Computed values

- W5Si3 [I4/mcm], off-center Cl on Si's site, the 4a Si site: DFT (r2SCAN) (remark: not checked against measurements) E_f − E_f,min for Cl sites, W-rich limit bounded by zero native defect formation energy 0.52 eV, E_f − E_f,min for Cl sites, Si-rich limit bounded by zero native defect formation energy 2.27 eV, defect formation energy relative to the lowest-energy Cl site, with chemical potentials halfway between their extremes 1.34 eV
- solid Zn(phen)(acac)2, molecular crystal, space group Pbcn, 4 formula units per primitive cell: r2SCAN-D4//rev-vdW-DF2 (remark: the same calculation in rev-vdW-DF2 missed its lab check on differences between like compounds) energy of sublimation in the static-lattice approximation 186.6 kJ/mol, ΔH_subl at 298 K (est., static energy less 2RT) 181.7 kJ/mol, dispersion component (D4) of the static energy of sublimation 101.3 kJ/mol
- 180° domain wall on (010) in polar orthorhombic (Pca21) Hf₀.₇₅₀Zr₀.₂₅₀O₂, inverted tetragonal order, polar layers lined up across the wall, wall region of Pbca type, single disorder realization, 168 sites: HSE06 on r2SCAN+rVV10 geometries (remark: not checked against measurements) domain wall formation energy per unit area -12 mJ/m², mean barrier for the wall to move one step, held flat (with oxygen crossing the cation plane) 285 mJ/m²
- gas-phase dissociation TiCp(OH)2⁺ → TiCp(OH) + OH⁺: ωB97M-V//ωB97X-D3(BJ) (remark: not checked against measurements) ΔE of dissociation at 0 K 10.93 eV
- Cl-atom loss on electron ionization of gaseous InClI₂ (products: InI₂⁺ + Cl + 2 e⁻): PBE0-D3(BJ)//ωB97X-D3(BJ) (remark: not checked against measurements) thermochemical threshold at 0 K 10.94 eV
- EI fragmentation V(SH)₄ + e⁻ → [SH]⁺ + V(SH)₃ + 2e⁻ (gas phase): ωB97M-V//ωB97X-D3(BJ) (remark: not checked against measurements; unsure, as CCSD(T) disagrees) thermochemical threshold at 0 K 12.75 eV
- indium zinc oxide (amorphous, 1 In per 5 Zn), O atom (bonded to 3 Zn; to 1 In and 3 Zn without the defect; 2.88 Å from the defect) at interstitial H (charge -1; as a hydroxyl; nearest metals In at 2.3 Å, Zn at 2.4 Å, Zn at 2.5 Å, Zn at 2.5 Å and Zn at 2.6 Å): LAK on r2SCAN geometries (remark: such values missed their lab check; a learned potential made the glass; metals trap two of the electrons, and in HSE06 such forms are almost never as stable as charge +1) nuclear quadrupole coupling constant C_Q of ¹⁷O 2.91 MHz
- one H2 molecule on free-standing monolayer 1H-WS2 with two S vacancies, one in each face and as close as they can be: HSE06-D3(BJ) on r2SCAN+rVV10 geometries (remark: r2SCAN+rVV10 missed its lab check on the few such cases measured; one such state, which may not be the lowest) energy relative to the free gas (dissociated and chemisorbed) -0.69 eV
- amorphous 5:1:6 indium-gallium-zinc oxide, O atom (neighbours Ga at 1.91 Å (which has 3 O), Zn at 1.96 Å (4 O), Zn at 2.02 Å (4 O), Zn at 2.05 Å (4 O); 2.48 Å from the defect) at an O vacancy (charge 0; the missing O was bonded to 1 In, 1 Ga and 2 Zn; nearest metals Ga at 1.5 Å, In at 2.0 Å, Zn at 2.1 Å, Zn at 2.8 Å and Zn at 2.9 Å): r2SCAN with a full core hole (remark: such values missed their lab check; a learned potential made the glass) O K-edge XANES onset shift (same atom, with defect minus without) 0.20 eV, ΔE_centroid (O K-edge XAS, relative to the same atom without the defect) 0.27 eV
- N_O defect in amorphous InGaZnO₄, on a threefold-coordinated O site with Ga (1.83, 1.85 Å) and Zn (1.96 Å) neighbors in the pristine host: hybrid DFT (HSE06) (remark: a learned potential made the glass; not checked against measurements, and a related check on crystals missed; one site in one model) energy of reaction of ½N₂ with the oxygen vacancy of charge 0 to give a filled site of charge -1 (Fermi level at the bottom of the conduction band, negative if energetically favourable) 0.11 eV, energy of reaction of ½N₂ with the oxygen vacancy of charge +2 to give a filled site of charge -1 (Fermi level at the bottom of the conduction band, negative if energetically favourable) 0.05 eV
- the gas-phase dissociation SiPhF3⁻ → SiPhF2⁻ + F: ωB97M-V//ωB97X-D3(BJ) (remark: not checked against measurements; the ion is at best metastable; a dipole-bound anion wouldn't show in this basis) ΔE of dissociation at 0 K 4.99 eV
- amorphous 1:4:1 indium-gallium-zinc oxide, O atom (neighbours Ga at 1.90 Å (which has 4 O), In at 2.15 Å (5 O), In at 2.15 Å (4 O), Zn at 2.21 Å (5 O); 2.62 Å from the defect) at an O vacancy (charge +1; the missing O was bonded to 1 In and 2 Ga; nearest metals In at 1.4 Å, Ga at 1.8 Å, Ga at 3.2 Å, Ga at 3.3 Å and Ga at 3.4 Å): LAK on r2SCAN geometries (remark: a learned potential made the glass; this form is never the stable one in HSE06) s contribution to the local spin moment in the PAW sphere 0.005 electrons, atomic p spin population (PAW sphere) 0.059 electrons
- 2H-MoSe2 [P63/mmc], Ti on Mo's site: r2SCAN+rVV10 Q_Bader(Ti), q = -1 1.55 e, Q_Bader(Ti), q = -2 1.54 e
- Cu on free-standing pristine graphene under +6% biaxial strain (tensile), adsorption geometry, 72-atom sheet under periodic boundary conditions: r2SCAN+rVV10 vacuum level on the atom's side minus Fermi level 4.44 eV
- In₂O₃ (amorphous), O atom (of a hydroxyl; neighbours In at 2.24 Å (which has 6 O), In at 2.27 Å (6 O); H at 0.985 Å; 0.99 Å from the defect) at interstitial H (charge -1; as a hydroxyl; nearest metals In at 2.6 Å, In at 2.7 Å, In at 3.0 Å, In at 3.1 Å and In at 3.2 Å): LAK ΔSCF on r2SCAN geometries (remark: a learned potential made the glass; it may ionize in a larger cell; metals trap two of the electrons, and in HSE06 such forms are almost never as stable as charge +1; includes a lasting rearrangement of the glass; without the cell's charged background, about 0.2 eV higher per unit of positive charge) O 1s BE shift vs. mean O BE of the defect-free film 1.48 eV
- amorphous In-Ga-Zn oxide (In:Ga:Zn = 3:1:2), O atom (neighbours Zn at 1.99 Å (which has 4 O), In at 2.14 Å (5 O), In at 2.30 Å (5 O), In at 2.39 Å (4 O); 2.97 Å from the defect) at an O vacancy (charge 0; the missing O was bonded to 3 In and 1 Zn; nearest metals Zn at 1.5 Å, In at 2.0 Å, In at 2.4 Å, In at 2.7 Å and In at 3.4 Å): r2SCAN with half a core hole (remark: such values missed their lab check; a learned potential made the glass; includes a lasting rearrangement of the glass) O K-edge XANES onset shift (same atom, with defect minus without) -0.27 eV, ΔE_centroid (O K-edge XAS, relative to the same atom without the defect) -0.35 eV
- hydroxylated monoclinic HfO2(-111), with 2.3 terminal OH and 2.3 bridging OH per nm², Mo atom (in HMoO3; bonded to 3 O, and to 2 O of the surface) of the adsorbed product of the step O-MoO2Cl* + H2O → O-MoO2(OH)* + HCl (earlier: MoO2Cl2 binds at O-H and loses Cl as HCl), coverage 0.76 per nm²: r2SCAN+rVV10 (remark: the product may have lower forms) smallest bonded Mo–O distance 1.76 Å, longest Mo–O bond length 1.87 Å, shortest Mo–O_surf bond distance 1.79 Å, longest Mo–O bond length to the surface 2.15 Å, height above the topmost non-hydrogen atom of the adsorbate-free surface 0.7 Å
- amorphous 1:3:2 indium-gallium-zinc oxide, O atom (bonded to 2 Ga and 1 Zn; 2.69 Å from the defect) at an O vacancy (charge +2; the missing O was bonded to 3 Ga; nearest metals Ga at 1.9 Å, Ga at 1.9 Å, Ga at 2.4 Å, Zn at 2.7 Å and Zn at 3.1 Å): DFT (r2SCAN) (remark: such values missed their lab check; a learned potential made the glass) nuclear quadrupole coupling constant C_Q of ¹⁷O 6.15 MHz, asymmetry ηQ of the quadrupole coupling tensor 0.76
- reaction Ru(cod)(CO)3(g) + 2 CH3CH2OH(g) → Ru(s) + 2 CH3CHO(g) + 4 C2H4(g) + 3 CO(g), cod: 1,5-cyclooctadiene: CCSD(T) with measured sublimation enthalpies reaction enthalpy at 298 K 4.09 eV
- O-covered Ir(111) (0.25 ML, fcc sites, 2×2), F atom (bonded to Ir of the surface) of reacted CF2 (split into CF (on Ir and O) and F (on Ir)), surface coverage 0.98 nm⁻²: PBEsol ΔSCF on r2SCAN+rVV10 geometries (remark: not checked against measurements; other products may be lower) F 1s core-electron binding energy shift (ΔCEBE) relative to F bound to C in an isolated CF₂ molecule once the adsorbate-free substrate's work function is added -7.68 eV
- bare Mo(110), ordered monolayer of the amine C6H7N (R-NH2 → RNH2*, R = phenyl), 4.77 molecules per nm², 2 per cell: r2SCAN+rVV10 on rev-vdW-DF2 geometries (remark: not checked against measurements) reaction energy per molecule relative to the uncoated surface and gas-phase molecules (negative = favorable) -1.15 eV, bare-substrate work function 4.76 eV
- a-SiN:H ([H] = 20 at.%, cell composition Si₄₄N₆₂H₂₆), reaction Si-N + CH3OH → Si-OCH3 + H-N of one molecule with one Si-N bond, single representative site, r(Si–N) = 1.76 Å, 4 N on the attacked Si, 1 H + 2 Si on the leaving N, angles to the bond 103°/121°: PBE0-D3(BJ) on r2SCAN+rVV10 geometries (remark: the glass is a bond-switching model) calculated gamma-point energy gap of the simulation cell before exposure to the molecule 6.19 eV, calculated supercell band gap at Γ with the unreacted molecule nearby 6.06 eV
- gas-phase decomposition of the LaH₂(OH)⁻ anion to OH⁻ and neutral LaH₂: ωB97M-V//ωB97X-D3(BJ) (remark: not checked against measurements) ΔE of dissociation at 0 K 4.35 eV
- gas-phase dissociation ZnEt(vinyl) → Zn(vinyl) + C2H5: r2SCAN-D4//ωB97X-D3(BJ) (remark: not checked against measurements) BDE at 0 K 2.66 eV
- amorphous In-Ga-Zn oxide (In:Ga:Zn = 1:1:2), In atom (with a share of the trapped electrons; neighbours O at 2.15, 2.16 and 2.24 Å; nearest metal In at 2.87 Å; 3.95 Å from the defect) at interstitial H (charge -1; as a hydroxyl; nearest metals Zn at 2.5 Å, Zn at 2.6 Å, Ga at 2.9 Å, In at 3.4 Å and Ga at 3.5 Å): HSE06 ΔSCF on r2SCAN geometries (remark: not checked against measurements; a learned potential made the glass; metals trap two of the electrons, and in HSE06 such forms are almost never as stable as charge +1; without the cell's charged background, about 0.2 eV higher per unit of positive charge) In 3d BE shift vs. mean In BE of the defect-free film -0.34 eV
- neutral Rh atom interacting with a neutral W atom in vacuum, zero of energy at infinitely separated atoms, lowest electronic state obtained: scalar-relativistic LDA (remark: not checked against measurements; lacks spin-orbit coupling, which matters here) E_int at R = 1.1 Å 132.2 eV, E_int at R = 1.2 Å 77.38 eV, E_int at R = 1.3 Å 43.65 eV, E_int at R = 1.4 Å 22.90 eV, E_int at R = 1.5 Å 10.24 eV, E_int at R = 1.6 Å 2.654 eV
- Ir at an W site in a-W₄N, arithmetic mean over sites: PBEsol on r2SCAN geometries (remark: not checked against measurements; a learned potential made the glass) site-substitution energy against elemental bulk Ir and W -0.40 eV
- zinc-blende gallium monophosphide [#216], O atom occupying a P lattice site complexed with a Ga vacancy defect, energetically preferred configuration in each charge state: DFT (r2SCAN) (remark: not checked against measurements) lowest principal value of the elastic dipole tensor for q = -1, EF = E_VBM (positive = expansive) -19.5 eV, middle of the three eigenvalues of the elastic dipole P, charge state q = -1, Fermi level pinned at the VBM, P > 0 for expansion -13.6 eV, largest principal value of the elastic dipole tensor in charge state -1 with the Fermi level at the VBM (positive for lattice expansion) -5.0 eV
- Pca2_1 HfO₂ with 12.5 cat.% Al filling consecutive cation layers one by one along the a axis and compensating V_O on 3.12% of O sites, zero stress, Hf₂₈Al₄O₆₂ supercell, homogeneous polarization switching via the tetragonal phase: r2SCAN+rVV10 (remark: not checked against measurements; the tetragonal structure is distorted) switching barrier Eb 54.3 meV per formula unit, energy offset of the reversed-polarization state from the starting state, without dopant migration 19.8 meV per formula unit, half of the polarisation reversal 2P_s along the c-axis 35.8 μC cm⁻²
- aqueous oxidation of the Si-H bond of Si(OSiH3)2(SiH3)-H (a cluster model of silicon's native oxide) by HO2⁻, microsolvated by 3 additional H2O, c(etchant) = 1 mol/L, oxidation in multiple steps: B3LYP-D4/C-PCM (remark: this method missed its lab check) G(top) − G(bottom) at 25 °C for the two points that set the ωB97M-V barrier 39.3 kJ/mol
- gaseous Sc(iPr-fmd)3, iPr-fmd: N,N'-diisopropylformamidinato: PBE0-D3(BJ) magnitude of the dipole moment 0.00 D, orbital energy of the HOMO -5.68 eV, calculated HOMO-LUMO energy gap 5.49 eV, E_ZPE 1704.1 kJ/mol, S°(298 K) 880 J/(mol K), strongest infrared absorption peak, harmonic wavenumber 1641 cm⁻¹
- gas-phase dissociative ionization e⁻ + HfF4(SMe2) → HfF4 + Me2S⁺ + 2 e⁻: PBE0-D3(BJ)//ωB97X-D3(BJ) (remark: not checked against measurements) thermochemical threshold at 0 K 9.19 eV